Computed values

| Formula | Space group | Case | Method | Remark | Result |
|---|---|---|---|---|---|
| ScNbRu4 | F-43m | - | DFT (r2SCAN) | - | electronic DOS in a window of about ±0.2 eV centered on the Fermi energy 1.079 states/eV per atom |
| Mg4RhCd | P4/mmm | - | r2SCAN+SOC | - | electronic DOS in a window of about ±0.2 eV centered on the Fermi energy 0.295 states/eV per atom |
| Sc<sub>3</sub>HfSn<sub>2</sub>N<sub>2</sub> | #156 | - | BEEF-vdW | - | electronic DOS in a window of about ±0.2 eV centered on the Fermi energy 0.381 states/eV per atom |
| In2Ga2P3Sb | R3m | - | r2SCAN+D3(BJ) | - | electronic DOS in a window of about ±0.2 eV centered on the Fermi energy 0.022 states/eV per atom |
| nickel monoboride | #63 | - | hybrid DFT (HSE06) | - | electronic DOS in a window of about ±0.2 eV centered on the Fermi energy 0.190 states/eV per atom; mean carrier speed at the Fermi energy 6.696 10⁵ m/s |
| TiIr7 | Fm-3m | +1% biaxial strain in the (001) plane | HISS+SOC | - | electronic DOS in a window of about ±0.2 eV centered on the Fermi energy 0.616 states/eV per atom; E(ε) − E(0) 5.713 meV per atom; average in-plane stress (tensile positive) 6.522 GPa |
| MoGeSi | #44 | at the lattice parameters of TiGeSi | TPSS | - | electronic DOS in a window of about ±0.2 eV centered on the Fermi energy 0.359 states/eV per atom; mean carrier speed at the Fermi energy 4.701 10⁵ m/s |
| Ta2CN | P3m1 | -3% biaxial strain in the (0001) plane | DFT-PBEsol | - | electronic DOS in a window of about ±0.2 eV centered on the Fermi energy 0.542 states/eV per atom; mean carrier speed at the Fermi energy 3.865 10⁵ m/s; E(ε) − E(0) 21.22 meV per atom; average in-plane stress (tensile positive) -9.472 GPa |
| LaNi | #63 | - | hybrid DFT (HSE06) | - | electronic DOS in a window of about ±0.2 eV centered on the Fermi energy 0.668 states/eV per atom; mean carrier speed at the Fermi energy 4.588 10⁵ m/s |
| Sr<sub>2</sub>IrPdN<sub>2</sub> | #47 | - | optB88-vdW | - | electronic DOS in a window of about ±0.2 eV centered on the Fermi energy 0.370 states/eV per atom |
| Pt<sub>2</sub>AgCu | #99 | - | r2SCAN+rVV10 | doubtful: the average over energy may be far from the value at the Fermi level itself, and can even change the other way | electronic DOS in a window of about ±0.2 eV centered on the Fermi energy 0.748 states/eV per atom; mean carrier speed at the Fermi energy 4.563 10⁵ m/s |
| Eu<sub>2</sub>O<sub>2</sub>Se | #164 | -3% uniaxial deformation along [11-20], cell otherwise fixed | SCAN+rVV10 | - | electronic DOS in a window of about ±0.2 eV centered on the Fermi energy 0.853 states/eV per atom; spin polarisation near the Fermi level 95.90 %; highest spin moment of any atom 6.117 μB |
| Nb<sub>3</sub>Ru | #223 | - | DFT (r2SCAN) | - | electronic DOS in a window of about ±0.2 eV centered on the Fermi energy 0.667 states/eV per atom |
| Y3InO | Pm-3m | on the lattice of Y3AlO | WC | - | electronic DOS in a window of about ±0.2 eV centered on the Fermi energy 0.518 states/eV per atom |
| 1T-titanium diselenide | - | - | r2SCAN+rVV10 | - | electronic DOS in a window of about ±0.2 eV centered on the Fermi energy 0.228 states/eV per atom; mean carrier speed at the Fermi energy 3.258 10⁵ m/s |
| LaHf<sub>2</sub>Ni | #123 | - | optB86b-vdW | - | electronic DOS in a window of about ±0.2 eV centered on the Fermi energy 1.222 states/eV per atom |
| La<sub>6</sub>MnZnN<sub>2</sub> | #139 | -1.2% (110) biaxial strain | DFT (r2SCAN) | - | electronic DOS in a window of about ±0.2 eV centered on the Fermi energy 0.743 states/eV per atom; spin polarisation near the Fermi level -25.44 %; highest spin moment of any atom 4.515 μB |
| WNbMo<sub>3</sub> | #160 | - | rev-vdW-DF2 | - | electronic DOS in a window of about ±0.2 eV centered on the Fermi energy 0.449 states/eV per atom |
| ordered Hf<sub>0.5</sub>Zr<sub>0.5</sub>Co<sub>2</sub> | #216 | - | r2SCAN-L | - | electronic DOS in a window of about ±0.2 eV centered on the Fermi energy 1.339 states/eV per atom |
| Ge<sub>2</sub>Sn | #119 | - | TPSS | - | electronic DOS in a window of about ±0.2 eV centered on the Fermi energy 0.056 states/eV per atom |
| Sn<sub>2</sub>CSi | #160 | - | r2SCAN+rVV10 | doubtful | electronic DOS in a window of about ±0.2 eV centered on the Fermi energy 0.351 states/eV per atom |
| TaMo<sub>2</sub> | #67 | - | DFT (r2SCAN) | - | electronic DOS in a window of about ±0.2 eV centered on the Fermi energy 0.526 states/eV per atom; orientationally averaged unscreened plasma frequency 6.867 eV; directionally averaged resistivity–mean free path product 8.655 10⁻¹⁶ Ω m² |
| Pb<sub>4</sub>CGe<sub>3</sub> | #115 | -1.5% (001) biaxial strain | hybrid DFT (HSE06) | - | electronic DOS in a window of about ±0.2 eV centered on the Fermi energy 0.193 states/eV per atom; E(ε) − E(0) 3.136 meV per atom; average in-plane stress (tensile positive) -1.212 GPa |
| NiPSe3 | C2/m | - | rVV10 | not the ground state | electronic DOS in a window of about ±0.2 eV centered on the Fermi energy 0.491 states/eV per atom; spin polarisation near the Fermi level 13.03 %; highest spin moment of any atom 1.058 μB |